{"formula": "(11-20)-oriented AlGaP2 surface", "sg": "P3m1, No. 156", "case": "9.7 Å film", "xc": "PBE", "surface energy per unit area [J/m^2]": 0.73}